crystal & system & theory & remark & result \\
\hline
a-SiO2 with an OH site density of 4.1 sites/nm² & reaction O-H* + Ru(EtCp)(NC4H4) → O-Ru(EtCp)* + pyrrole (Ru(EtCp)(NC4H4) = (ethylcyclopentadienyl)(pyrrolyl)ruthenium) at a full inhibitor layer of (dimethylamino)trimethylsilane (bound by SiMe3(NMe2) + H* → SiC3H9* + C2H7N; 2.8 per nm²), less one molecule per cell,, 1.45 nm² supercell, gas pressure 10 Pa & transition-state theory on ωB97M-V//r2SCAN+rVV10 & not checked against measurements; one patch of a glass that a learned potential made; the slab has a lower form; with estimated vibrations & Arrhenius activation energy of desorption of the gaseous product (250 °C) 1.19 eV; log10 of the rate constant of desorption of the gaseous product in s⁻¹ (250 °C) 6.3 \\
(2×2) oxygen-covered Ru(0001) surface (¼ ML in threefold hcp sites) & reaction Hf(OtBu)4 → C16H35HfO4* + H* (by C-H scission, on the surface's metal atoms; Hf(OtBu)4 = tetrakis(tert-butoxo)hafnium), 1.76 nm² surface unit cell & RPBE//r2SCAN+rVV10 & not checked against measurements; other bonds change too & reaction energy (from the separated reactants to the adsorbed products, with the surface annealed) 3.12 eV \\
a-HfO2 with an OH site density of 6.7 sites/nm² & reaction [C6H6N]* + GaCl3 → Cl* + [C6H6N]GaCl2 at a full inhibitor layer of aniline (bound by aniline + OH* → C6H6N* + H2O; 4.2 per nm²), 1.19 nm² supercell, gas pressure 10 Pa & transition-state theory on rev-vdW-DF2//r2SCAN+rVV10 & not checked against measurements; from a constrained structure, not a true saddle; in the adsorbed product the ligand only bridges to the surface; one patch of a glass that a learned potential made; the top may be a constrained point on the way into the layer; with estimated vibrations & log10 of the net rate per site in s⁻¹, ignoring competing reactions (150 °C) -2.3; log10 of the net rate per site in s⁻¹, ignoring competing reactions (250 °C) -2.0; log10 of the net rate per site in s⁻¹, ignoring competing reactions (350 °C) -1.9 \\
clean TiN(100) & reaction Mo(CO)6 → Mo(CO)5* + CO* at a full inhibitor layer of hexanethiol (bound by HexSH → C6H13S* + ½ H2; 5.6 per nm²), 1.78 nm² supercell, gas pressure 10 Pa & transition-state theory on r2SCAN+rVV10 & not checked against measurements; from a constrained structure, not a true saddle; its electronic state is in doubt; the final products' energy is unknown; with estimated vibrations & log10 of the net rate per site in s⁻¹, ignoring competing reactions (150 °C) -99.2; log10 of the net rate per site in s⁻¹, ignoring competing reactions (250 °C) -80.6; log10 of the net rate per site in s⁻¹, ignoring competing reactions (350 °C) -68.0 \\
amorphous WO3 with 4.1 × 10¹⁴ OH/cm² (model of W native oxide) & reaction C2H3O2* + H2 → AcOH + H* at a full inhibitor layer of acetic acid (bound by AcOH + OH* → C2H3O2* + H2O; 3.4 per nm²), 1.46 nm² supercell, gas pressure 10 Pa & transition-state theory on HSE06-D3(BJ)//r2SCAN+rVV10 & r2SCAN+rVV10 missed its lab check on layers' densities and losses; from a constrained structure, not a true saddle; one patch of a glass that a learned potential made; the reference surface relaxed to a lower form; with estimated vibrations & Arrhenius activation energy of the reaction from the adsorbed state (250 °C) 0.99 eV; log10 of the rate constant of the reaction from the adsorbed state in s⁻¹ (250 °C) 2.1; log10 of the reaction probability per collision (250 °C) -10.3 \\
bare Cu(111) surface & reaction Ru(chd)(CO)3 → Ru(chd)(CO)2* + CO* (Ru(chd)(CO)3 = tricarbonyl(1,3-cyclohexadiene)ruthenium) at a full inhibitor layer of 3-hexyne (bound by hexyne → C6H9* + ½ H2; 2.7 per nm²), less one molecule per cell,, 1.48 nm² supercell, gas pressure 10 Pa & transition-state theory on r2SCAN+rVV10 & not checked against measurements; the inhibitors move aside, over an unknown barrier; with estimated vibrations & Arrhenius activation energy of the reaction from the adsorbed state (250 °C) 0.21 eV; log10 of the prefactor of the reaction from the adsorbed state in s⁻¹ (250 °C) 12.5; log10 of the rate constant of the reaction from the adsorbed state in s⁻¹ (250 °C) 10.5; log10 of the reverse rate constant in s⁻¹ (250 °C) 5.9; log10 of the forward rate per site in s⁻¹, ignoring the reverse reaction (250 °C) 3.6 \\
amorphous Si3N4 surface with 4.3 NH2 and 4.3 NH groups per nm² after WF6 reacts with N-H* to form N-WF5* and release HF & reaction WF5* + H2 → WHF4* + HF, 1.16 nm² supercell, gas pressure 10 Pa & transition-state theory on optB88-vdW//r2SCAN+rVV10 & not checked against measurements; its edge-sharing tetrahedra may be unusually reactive; one patch of a glass that a learned potential made; the precursor's own reaction is doubtful; the slab has a lower form & Arrhenius activation energy of the reaction from the adsorbed state (250 °C) 1.36 eV; log10 of the rate constant of the reaction from the adsorbed state in s⁻¹ (250 °C) -1.2; log10 of the reverse rate constant in s⁻¹ (250 °C) 10.8; Arrhenius activation energy of desorption of the gaseous product (250 °C) 0.59 eV; log10 of the rate constant of desorption of the gaseous product in s⁻¹ (250 °C) 9.3; log10 of the reaction probability per collision (250 °C) -15.4 \\
bare Mo(110) surface & reaction Mo(CO)6 → Mo(CO)5* + CO* at a full inhibitor layer of acetic acid (bound by AcOH → C2H3O* + O* + ½ H2; 3.9 per nm²), less one molecule per cell,, 1.54 nm² surface unit cell & r2SCAN+rVV10 & not checked against measurements & reaction energy (from the separated reactants to the adsorbed products) -1.88 eV \\
bare W(110) surface & bis(diethylamino)silane adsorbed on a full inhibitor layer of aniline (bound by aniline → C6H6N* + ½ H2; 2.7 per nm²), 1.48 nm² surface unit cell & r2SCAN+rVV10 & - & shortest distance from the molecule's Si to an inhibitor's H 2.86 Å; height of the precursor's Si above the undisturbed layer's top heavy atom 0.3 Å; net Bader charge of the adsorbed molecule 0.00 e \\
a-Al2O3 with an OH site density of 7.2 sites/nm² & reaction O-H* + MoF6 → O-MoF5* + HF at a full inhibitor layer of ethanol (bound by EtOH + OH* → C2H5O* + H2O; 5.4 per nm²), 1.11 nm² supercell, gas pressure 10 Pa & transition-state theory on HSE06-D3(BJ)//r2SCAN+rVV10 & not checked against measurements; from a constrained structure, not a true saddle; one patch of a glass that a learned potential made; the slab has a lower form; with estimated vibrations & log10 of the rate constant of the reaction from the adsorbed state in s⁻¹ (400 °C) 9.2 \\
model native oxide of Mo: a-MoO3, 4.1 OH nm⁻² & reaction O-[C4H12NSi]* + Ru(EtCp)2 → O-Ru(EtCp)* + [C4H12NSi]EtCp (Ru(EtCp)2 = bis(ethylcyclopentadienyl)ruthenium) at a full inhibitor layer of bis(dimethylamino)dimethylsilane (bound by SiMe2(NMe2)2 + H* → SiC4H12N* + C2H7N; 2.0 per nm²), less one molecule per cell,, 1.46 nm² surface unit cell & optB88-vdW//r2SCAN+rVV10 & not checked against measurements; one patch of a glass that a learned potential made & reaction energy (from the separated reactants to the adsorbed products) 1.27 eV; reaction energy (from the separated reactants to the separated products) 2.60 eV \\
Si(100)-(2×1):OH,H (one pair per dimer, OH confined to one side of the dimer row) & reaction Si-H* + MoCl5 → Si-MoCl4* + HCl, 1.18 nm² surface unit cell & optB88-vdW//r2SCAN+rVV10 & not checked against measurements & reaction energy (from the separated reactants to the adsorbed products) -0.48 eV; reaction energy (from the separated reactants to the separated products) -0.53 eV \\
amorphous RuO2 film on Ru(0001) bearing 3.8 OH/nm² (model of the native oxide on Ru) & reaction C4H12NOSi* + H* → C4H13NOSi at a full inhibitor layer of bis(dimethylamino)dimethylsilane (bound by SiMe2(NMe2)2 + H* → SiC4H12N* + C2H7N; 1.9 per nm²), 1.57 nm² surface unit cell & transition-state theory on optB88-vdW//r2SCAN+rVV10 & r2SCAN+rVV10 missed its lab check on layers' densities and losses; its electronic state is in doubt; one patch of a glass that a learned potential made & Arrhenius activation energy of the forward reaction (250 °C) 0.36 eV; log10 of the rate constant of the forward reaction in s⁻¹ (250 °C) 8.0; log10 of the reverse rate constant in s⁻¹ (250 °C) 12.8; Arrhenius activation energy of desorption of the gaseous product (250 °C) 1.66 eV; log10 of the rate constant of desorption of the gaseous product in s⁻¹ (250 °C) 5.4 \\